Formula & Case & Method & Remark & e²Qq/h (¹⁴N) [MHz] & net unpaired spin inside the atomic Voronoi polyhedron [electrons] \\
\hline
β-trisilicon tetranitride & substitutional oxygen on the nitrogen site, charge -2, spin 1/2, on the N site with 3 Si at a mean 1.74 Å, about C1 symmetry, nucleus: N with 3 Si at 1.71 to 1.82 Å, 4.45 Å from the atom with the most spin & r2SCAN on HSE06 geometries & this charge is never the stable one & -2.01 & 0.048 \\